Computed values

DFT (LDA) run on O6SSn3, free-standing 2D crystal finished: IP = 5.82 eV
HSE06@PBE run on ordered Cs0.5Na0.5Cl (R-3m), +1.5% (0001) biaxial strain finished: theoretical Eg (direct) = 5.803 eV
PBEsol0 run on O6PbSrTi2 (Pmm2) finished: theoretical bandgap energy = 4.01 eV; vs observed: Pb0.5Sr0.5TiO3 (alloy): optical gap = 3.55 eV (film)
DFT-PBEsol run on C4Si2Ta3Ti3 (P3m1) finished: unit cell dimension a = 3.093 angstrom, lattice parameter c = 17.68 angstrom, density ρ = 8.960 g/cm^3, average nearest-neighbor distance ⟨dNN⟩ = 2.229 angstrom, min. Ta–1NN distance = 2.155 angstrom, d_max from Ta to its first coordination shell = 2.217 angstrom
revPBE run on BaZrIn6 (P4/mmm) (remark: doubtful: it includes the strain energy of another functional's geometry) finished: ΔEf = -0.18 eV/atom
WC run on MgMn4O8 (R-3m) finished: ΔEf = -2.02 eV/atom
PET-OMat-S (machine-learned potential) run on RuCoSi2 (P21), -4.5% biaxial strain in the (001) plane finished: V/N = 11.7 Å3/atom
PET-OMat-S (machine-learned potential) run on Ba3O9Sn2Zr (P4/mmm), at p = 4 GPa finished: V/N = 14.5 Å3/atom
DFT-PBE run on CoFe (Cmmm) finished: unit cell dimension a = 2.825 angstrom, unit-cell edge length b = 4.034 angstrom, lattice parameter c = 3.998 angstrom, density ρ = 8.366 g/cm^3, average nearest-neighbor distance ⟨dNN⟩ = 2.448 angstrom, smallest separation between any cobalt atom and another atom = 2.448 angstrom; vs observed: CoFe (wairauite, Pm-3m): density = 8.2 g/cm³
r²SCAN+D3(BJ) run on ordered BiSbSe1.5Te1.5 (Cm) (remark: doubtful: it includes the strain energy of another functional's geometry) finished: ΔEf = -0.20 eV/atom
GFN1-xTB (tight binding) run on ordered BiTe0.5Se0.5 (P3m1) (remark: without LO-TO splitting) finished: highest Γ-point phonon frequency = 212 cm⁻¹
DFT (r2SCAN) run on delta-niobium nitride, same cell size and shape as ZrN finished: electronic density of states near the Fermi level (within about 0.2 eV) = 0.517 states/eV per atom